compound  space group  method  net magnetic moment μ [μB/atom]
La-Pt-Au compound La4Pt2Au  Fdd2  DFT-r2SCAN  0.00
K2VF7  Cmme  r²SCAN+rVV10  0.00
thallium nickel manganese oxide (Tl2NiMnO6)  P2_1/m  r²SCAN+U  0.00
Li-Pd compound Li2Pd3  R-3m  DFT-r2SCAN  0.00